DFT results

tetragonal BaTiO3(001) film (space group P4mm) between two short-circuited SrO-terminated SrRuO3(001) electrodes, 17 cation planes thick, ending in TiO2, cubic perovskite SrRuO3 strained to fit the film, abrupt single-domain model, with Zr in place of all the outermost cations at its top interface, polarized away from the top interface
functional: PBEsol on r2SCAN+rVV10 geometries
remark: the same calculation in HSE06 missed its lab check; a band edge is near the Fermi level in r2SCAN+rVV10, so carriers may spill into the film
n-type SBH (polarization away from the interface): 0.61 eV
electron injection barrier at the electrode to which the polarization points: 0.08 eV
hole injection barrier at the electrode from which the polarization points away: 1.20 eV
p-type SBH (polarization into the interface): 1.73 eV

ferroelectric t-BaTiO3(001) (P4mm) between (001)-oriented gold plates with no voltage across them, 16 cation planes thick, ending in TiO2 below and BaO above, fcc Au strained to fit the film, abrupt single-domain model, polarized toward the top interface
functional: TASK on r2SCAN+rVV10 geometries
remark: the same calculation in HSE06 missed its lab check; sensitive to the k-mesh; a band edge is near the Fermi level in r2SCAN+rVV10, so carriers may spill into the film
n-type SBH (polarization away from the interface): 0.34 eV
electron injection barrier at the electrode to which the polarization points: 0.48 eV
hole injection barrier at the electrode from which the polarization points away: 2.29 eV
p-type SBH (polarization into the interface): 2.14 eV

wurtzite-type Al0.67Sc0.33N(0001) capacitor with N-terminated TaN(111) electrodes at zero bias, 8-cation-plane alloy slab with ordered zigzag chains of the minor cation, TaN in the NaCl structure epitaxially strained to the slab, atomically abrupt contacts, no domain walls
functional: HSE06 band edges on the r2SCAN+rVV10 line-up
remark: this method missed its lab check; the electrode is strained by up to 5.4%; an electrode reconstructed
n-type SBH (polarization away from the interface): 1.67 eV
electron injection barrier at the electrode to which the polarization points: 1.63 eV
hole injection barrier at the electrode from which the polarization points away: 2.58 eV
p-type SBH (polarization into the interface): 2.62 eV

a shorted capacitor of wurtzite AlN (0001) between Ir(001) electrodes, 8 cation planes thick, fcc Ir strained to fit the film, abrupt single-domain model
functional: TASK on r2SCAN+rVV10 geometries
remark: the same calculation in HSE06 missed its lab check
n-type SBH (polarization away from the interface): 3.98 eV
electron injection barrier at the electrode to which the polarization points: 4.56 eV
hole injection barrier at the electrode from which the polarization points away: 2.05 eV
p-type SBH (polarization into the interface): 1.46 eV

a shorted capacitor of tetragonal (P4mm) PbTiO3 (001) between Ni-ended NiAl(001) electrodes, 17 cation planes thick, ending in PbO, CsCl-type NiAl strained to fit the film, abrupt single-domain model
functional: HSE06 band edges on the r2SCAN+rVV10 line-up
remark: this method missed its lab check
n-type SBH (polarization away from the interface): 1.59 eV
electron injection barrier at the electrode to which the polarization points: 0.92 eV
hole injection barrier at the electrode from which the polarization points away: 1.33 eV
p-type SBH (polarization into the interface): 2.00 eV

a shorted capacitor of tetragonal (P4mm) BaTiO3 (001) between Co-ended CoAl(001) electrodes, 17 cation planes thick, ending in BaO, CsCl-type CoAl strained to fit the film, abrupt single-domain model
functional: spin-polarized r2SCAN+rVV10 on geometries relaxed without spin
remark: the same calculation in HSE06 missed its lab check; sensitive to spin; carriers spilled into the film in r2SCAN+rVV10, so barriers and fields reflect a pinned band edge, not the interface
n-type SBH (polarization away from the interface): 0.18 eV
electron injection barrier at the electrode to which the polarization points: -0.13 eV
hole injection barrier at the electrode from which the polarization points away: 2.03 eV
p-type SBH (polarization into the interface): 2.34 eV

short-circuited TiN(111)/Hf0.5Zr0.5O2(001)/TiN(111) capacitor with a polar Pca2_1 film and Ti-terminated electrodes, 8 cation planes thick, ordered alloy, rock-salt TiN strained to fit the film, abrupt single-domain model, polarization counted from cubic fluorite, with 1/6 O removed for each outermost cation at its top interface, polarized toward the top interface
functional: PBEsol on r2SCAN+rVV10 geometries
remark: the same calculation in HSE06 missed its lab check; a band edge is near the Fermi level in r2SCAN+rVV10, so carriers may spill into the film
n-type SBH (polarization away from the interface): 0.70 eV
electron injection barrier at the electrode to which the polarization points: 0.27 eV
hole injection barrier at the electrode from which the polarization points away: 3.32 eV
p-type SBH (polarization into the interface): 3.75 eV

ferroelectric t-BaTiO3(001) (P4mm) between (001)-oriented vanadium plates with no voltage across them, 17 cation planes thick, ending in BaO, bcc V strained to fit the film, abrupt single-domain model, polarity named as it started
functional: PBEsol with a finer k-mesh on r2SCAN+rVV10 geometries
remark: the same calculation in HSE06 missed its lab check; the electrode is strained by up to 5.9%; the film lost most of its polarization as it relaxed; carriers spilled into the film in r2SCAN+rVV10, so barriers and fields reflect a pinned band edge, not the interface; rough, as the potential in the film isn't linear
n-type SBH (polarization away from the interface): -0.43 eV
electron injection barrier at the electrode to which the polarization points: -0.47 eV
hole injection barrier at the electrode from which the polarization points away: 2.19 eV
p-type SBH (polarization into the interface): 2.22 eV

Al(111)/wz-ZnO(0001)/Al(111) heterostructure under short-circuit conditions, 8 cation planes thick, fcc Al strained to fit the film, single domain
functional: PBEsol with a finer k-mesh on r2SCAN+rVV10 geometries
remark: the same calculation in HSE06 missed its lab check; an electrode reconstructed; an interface reacted; sensitive to the k-mesh; carriers spilled into the film in r2SCAN+rVV10, so barriers and fields reflect a pinned band edge, not the interface
n-type SBH (polarization away from the interface): -0.75 eV
electron injection barrier at the electrode to which the polarization points: -0.67 eV
hole injection barrier at the electrode from which the polarization points away: 1.45 eV
p-type SBH (polarization into the interface): 1.37 eV

shorted capacitor of wurtzite Al0.67Sc0.33N (0001) on Ti-ended TiN(111) and under Al(111), 8 cation planes thick, ordered alloy with zigzag chains of the rarer cation, rock-salt TiN and fcc Al strained to fit the film, abrupt single-domain model, polarized toward the top interface
functional: HSE06 band edges on the r2SCAN+rVV10 line-up
remark: this method missed its lab check; the bottom electrode is strained by up to 5.6%
n-type SBH (polarization away from the interface): 0.96 eV
electron injection barrier at the electrode to which the polarization points: 1.44 eV
hole injection barrier at the electrode from which the polarization points away: 3.27 eV
p-type SBH (polarization into the interface): 2.79 eV

(0001)-oriented wurtzite-type AlN between Ru(0001) electrodes at zero bias, 8 cation planes thick, hcp Ru strained to fit the film, abrupt single-domain model
functional: PBEsol on r2SCAN+rVV10 geometries
remark: the same calculation in HSE06 missed its lab check; sensitive to the k-mesh
n-type SBH (polarization away from the interface): 2.52 eV
electron injection barrier at the electrode to which the polarization points: 2.70 eV
hole injection barrier at the electrode from which the polarization points away: 1.71 eV
p-type SBH (polarization into the interface): 1.52 eV

short-circuited Cu(111)/HfO2(111)/Cu(111) capacitor with the film in the ferroelectric Pca2_1 phase, monodomain ferroelectric 6 cation layers thick, fcc Cu strained to be commensurate with it, sharp interfaces, zero of polarization at cubic fluorite
functional: r2SCAN+rVV10
remark: the same calculation in HSE06 missed its lab check; the electrode is strained by up to 6.2%; an electrode reconstructed
n-type SBH (polarization away from the interface): 1.87 eV
electron injection barrier at the electrode to which the polarization points: 1.72 eV
hole injection barrier at the electrode from which the polarization points away: 3.06 eV
p-type SBH (polarization into the interface): 3.22 eV

(001)-oriented polar orthorhombic Hf0.5Zr0.5O2 (space group Pca2_1) between short-circuited (110)-oriented molybdenum electrodes, 8-cation-plane ordered alloy film, Mo (bcc) strained to match, abrupt contacts, down-polarized single-domain state, P vs. cubic fluorite, top contact with 1/2 added O per terminal cation
functional: PBEsol with a finer k-mesh on r2SCAN+rVV10 geometries
remark: the same calculation in HSE06 missed its lab check
n-type SBH (polarization away from the interface): 1.18 eV
electron injection barrier at the electrode to which the polarization points: 1.17 eV
hole injection barrier at the electrode from which the polarization points away: 2.85 eV
p-type SBH (polarization into the interface): 2.86 eV

tetragonal KNbO3(001) film (space group P4mm) between two short-circuited SrO-terminated SrIrO3(001) electrodes, thickness 17 cation planes, terminated by NbO2, SrIrO3 in the cubic perovskite structure strained to match the ferroelectric, abrupt junctions, single-domain state
functional: spin-polarized r2SCAN+rVV10 on geometries relaxed without spin
remark: the same calculation in HSE06 missed its lab check; sensitive to the k-mesh; carriers spilled into the film in r2SCAN+rVV10, so barriers and fields reflect a pinned band edge, not the interface
n-type SBH (polarization away from the interface): 0.07 eV
electron injection barrier at the electrode to which the polarization points: -0.51 eV
hole injection barrier at the electrode from which the polarization points away: 1.91 eV
p-type SBH (polarization into the interface): 2.49 eV

ferroelectric t-PbTiO3(001) (P4mm) between (001)-oriented platinum plates with no voltage across them, 13 cation planes thick, ending in TiO2, fcc Pt strained to fit the film, abrupt single-domain model
functional: spin-polarized r2SCAN+rVV10 on geometries relaxed without spin
remark: the same calculation in HSE06 missed its lab check; a band edge is near the Fermi level in r2SCAN+rVV10, so carriers may spill into the film
n-type SBH (polarization away from the interface): 0.80 eV
electron injection barrier at the electrode to which the polarization points: 0.27 eV
hole injection barrier at the electrode from which the polarization points away: 1.22 eV
p-type SBH (polarization into the interface): 1.75 eV

shorted metal-insulator-metal capacitor with VN(001) electrodes and a wurtzite AlN(0001) dielectric, thickness 8 cation planes, B1-VN strained in plane to the ferroelectric, atomically sharp interfaces, monodomain
functional: RPBE on r2SCAN+rVV10 geometries
remark: the same calculation in HSE06 missed its lab check; the electrode is strained by up to 7.3%; an electrode reconstructed; sensitive to spin
n-type SBH (polarization away from the interface): 1.70 eV
electron injection barrier at the electrode to which the polarization points: 1.81 eV
hole injection barrier at the electrode from which the polarization points away: 2.64 eV
p-type SBH (polarization into the interface): 2.53 eV